Within DFT (r2SCAN), RbRhTe2 in R-3m is found to have an enthalpy of formation of -0.72 eV atom⁻¹.
Within DFT (r2SCAN), MnTiNbAu in P4mm is found to have an enthalpy of formation of -0.25 eV atom⁻¹.
Within DFT-PBEsol, Zr2PdSi2 in P4/mbm is found to have an enthalpy of formation of -1.01 eV atom⁻¹.
Ca2AuSb in Fm-3m was studied in DFT-PBEsol, where its enthalpy of formation equals -0.91 eV atom⁻¹.
Within r²SCAN+SOC, LuTi2Al3Ga in Fmm2 is found to have an enthalpy of formation of -0.50 eV atom⁻¹.
Within DFT (r2SCAN), Ga4AlAs2Sb3 in Imm2 is found to have an enthalpy of formation of -0.32 eV atom⁻¹.
Within DFT-PBEsol, MgIr2ZnGa2 in P-3m1 is found to have an enthalpy of formation of -0.33 eV atom⁻¹.
HfNbSi in Ima2 was studied in hybrid DFT (HSE06) (remark: doubtful: it includes the strain energy of another functional's geometry), where its enthalpy of formation equals -0.75 eV atom⁻¹.
InGa3NAs3 in Pm was studied in TM (remark: doubtful: it includes the strain energy of another functional's geometry), where its enthalpy of formation equals -0.16 eV atom⁻¹.
Within DFT-PBEsol, ZrTaW2Ge2 in P4mm is found to have an enthalpy of formation of -0.27 eV atom⁻¹.
Within hybrid DFT (HSE06), MgCd2Ge3As6 in C2 is found to have an enthalpy of formation of -0.16 eV atom⁻¹.
Within PET-OMat-S (machine-learned potential), Al2AsBi in R3m is found to have an enthalpy of formation of -0.12 eV atom⁻¹.